Simulation summary

crystal; symmetry; system; theory; surface energy [J/m2]
CdInPS; #160; (11-20) face, 4.1 Å film; PET-OMat-S+D3(BJ) (machine-learned potential); 0.57